DFT results

yttrium-doped wurtzite GaN (16.7% of cation sites), (0001) film at -2% biaxial strain, one quasi-random Ga40Y8N48 cell; DFT (PBEsol) (remark: not checked against measurements); thickness coupling coefficient kt² 2.2 %
boron-doped wurtzite GaN (16.7% of cation sites), (0001) film at -2% biaxial strain, one quasi-random Ga40B8N48 cell; DFT-LDA (remark: not checked against measurements); thickness coupling coefficient kt² 0.1 %